Calculated properties

According to r2SCAN+U, Mg7NiMn6O14 (R-3) has a largest atomic moment of 4.24 μB, a magnetisation of 0.00 T and a lead of parallel spins over the best other order of -31.9 meV per magnetic atom.
According to r²SCAN, La3V4O12 (P21/m) has an energy of formation of -3.16 eV per atom.
According to HSE06, ScOsO4 (I-4m2) has a computed least direct gap of 2.33 eV, a density of 6.53 g/cm³ and an energy above competing phases of 65 meV/atom.
According to r²SCAN, a Na4SnTe4(110) slab (P-421c) has a surface energy of 0.19 J/m².
At the r2SCAN+rVV10 level, Ta2SiO7 (P2/c) shows an energy of formation of -3.07 eV per atom.
At the PBEsol+DMFT at 600 K with a fixed double counting level, TiMnH (P4/mmm) (double counting: fixed, bands: pbesol, kelvin: 600) shows a magnetic ions' share of the states at the poorer edge of the gap by DMFT, taken as 0 if there is no gap or a wide band sets it of 0.00 %.
At the a photovoltaic cell's simulation (drift-diffusion, with HSE06's gap and AMSET on r2SCAN's bands) level, wurtzite ZnSe (light: 520, lifetime: 1, gap: HSE06, bands: semilocal) shows a cell efficiency under the laser at 520 nm of 61.2 %, an open-circuit voltage under the laser at 520 nm of 1.82 V, a short-circuit current per watt under the laser at 520 nm of 403 mA/W and a fill factor under the laser at 520 nm of 84 %.
According to r2SCAN+rVV10, Y6As5S (P3112) has a density of 5.45 g/cm³, an energy above competing phases of -4 meV/atom, a cohesive energy of 5.65 eV/atom and a states at Fermi level of 0.17 per eV per atom.
At the r²SCAN level, La3Mg3PtSi2 (P-62m) shows a volume of 24.1 Å³ per atom.
At the r²SCAN level, RuNb2O6 (Pbcn) shows an energy above competing phases of 97 meV/atom and a cohesive energy of 6.37 eV/atom.
At the r²SCAN level, CdMoS2 (P-6m2) shows a density of 5.73 g/cm³, an energy above competing phases of 86 meV/atom, a cohesive energy of 3.84 eV/atom and a states at Fermi level of 0.34 per eV per atom.
At the r²SCAN level, MnAlSi (P4/nmm) (spin polarisation off) shows a density of 5.11 g/cm³ and a cohesive energy of 4.15 eV/atom.